First-principles data

DFT-r2SCAN run on BeHg3S4 in P-43m finished: crystal density = 6.818 g cm⁻³, mean nearest-neighbour distance = 2.299 Å, lattice parameter a = 5.646 Å, average nearest-neighbor distance at the 4-coordinate Hg site = 2.562 Å
DFT-r2SCAN run on ordered ScAl0.25Ga0.75 in Cm finished: crystal density = 4.373 g cm⁻³, cell length b = 8.212 Å, lattice parameter c = 5.596 Å, ∠(a, c) of the conventional cell = 108.9 degrees, Ga–neighbour distance averaged over the 9 closest atoms = 2.837 Å, Al–neighbour distance averaged over the 9 closest atoms = 2.841 Å